Simulation summary

HSE predicts that Al6 Ga2 Ir1 (P$\bar{6}$2m, No. 189) has a K$_{0}$ of 93 GPa.

GFN1-xTB (tight binding) gives Mo2 S8 Ta1 Ti1 (P$\bar{6}$m2, No. 187) (remark: doubtful: it relaxed to a cell whose proportions differ from the given one's by over 8%) a K$_{0}$ of 56 GPa.

GGA-PBEsol predicts that Cd1 Hg1 Se1 Te1 (P$\bar{4}$m2, No. 115) has a K$_{0}$ of 46 GPa.

SevenNet-l3i5 (machine-learned potential) gives Ni2 Pt1 Ru3 (P3m1, No. 156) a K$_{0}$ of 243 GPa.

r²SCAN gives Pt2 Sm1 Zn2 (P4/mmm, No. 123) a K$_{0}$ of 111 GPa.

r²SCAN predicts that Al2 In2 P3 Sb1 (Cm, No. 8) (on the lattice of Ga2Al2P3Sb) has a K$_{0}$ of 106 GPa.

EAM (force field) gives Al1 Pt2 Ti1 (P4/mmm, No. 123) (remark: doubtful: it relaxed to a cell whose proportions differ from the given one's by over 8%) a K$_{0}$ of 180 GPa.

PET-OMat-S (machine-learned potential) predicts that Bi2AsTe (R-3m) has a K$_{0}$ of 54 GPa.

r²SCAN gives Al4 As1 Au3 Ba2 (P$\bar{4}$m2, No. 115) a K$_{0}$ of 70 GPa.

SevenNet-0 (machine-learned potential) predicts that ordered K$_{0.25}$Cs$_{0.75}$I (Cmmm, No. 65) has a K$_{0}$ of 10 GPa.

SevenNet-0 (machine-learned potential) gives Ac2 H4 Se1 (R$\bar{3}$m, No. 166) a K$_{0}$ of 77 GPa.

HSE gives Ag2 Mg1 Sn1 (P4/mmm, No. 123) a K$_{0}$ of 70 GPa.

PET-OMat-S (machine-learned potential) gives Pd8In (I4/mmm) a K$_{0}$ of 146 GPa.

EAM (force field) predicts that L11 PtCu (R-3m) has a K$_{0}$ of 190 GPa.

PET-OMAD-S (machine-learned potential) predicts that Bi1 Cl6 Cs2 Li1 (Fm$\bar{3}$m, No. 225) (on the lattice of Cs2LiInCl6) has a K$_{0}$ of 33 GPa.

GGA-PBEsol gives Sr$_{3}$Bi$_{2}$ (tristrontium dibismuthide) (R$\bar{3}$, No. 148) a K$_{0}$ of 29 GPa.

GGA-PBEsol gives Ir8Li3HgGe4 (I4/mmm) a K$_{0}$ of 179 GPa.

PET-OMAD-S (machine-learned potential) predicts that Al6 Zr1 (C2/m, No. 12) (on the lattice of TiAl6) has a K$_{0}$ of 105 GPa.

MACE-MPA-0 (machine-learned potential) predicts that Zr2WAu (P4/mmm) has a K$_{0}$ of 126 GPa.

GGA-PBEsol gives Al2 Fe1 Ir2 Mn1 Nb2 (P$\bar{4}$m2, No. 115) a K$_{0}$ of 236 GPa.

GGA-PBEsol gives Li2 Mg1 Sn1 (F$\bar{4}$3m, No. 216) a K$_{0}$ of 38 GPa.

optB86b-vdW predicts that Ca3HgO (Pm-3m) has a K$_{0}$ of 55 GPa.

PET-OMAD-S (machine-learned potential) predicts that Ca2 Ir4 Sn3 Zn1 (P$\bar{4}$m2, No. 115) has a K$_{0}$ of 115 GPa.

GGA-PBEsol gives Se3 Sr4 (R$\bar{3}$m, No. 166) a K$_{0}$ of 34 GPa.